First-principles data

| formula | symmetry | theory | remark | formation energy [eV per atom] |
|---|---|---|---|---|
| TaCu3S3Te | R3m | AM05 | - | -0.50 |
| Al2Ir6B | Fm-3m | rev-vdW-DF2 | doubtful: it includes the strain energy of another functional's geometry | -0.36 |
| VTa2CN2 | Pm | PBEsol | - | -0.88 |
| baddeleyite-type NbNO | P21/c | MS0 | doubtful: it includes the strain energy of another functional's geometry | -1.89 |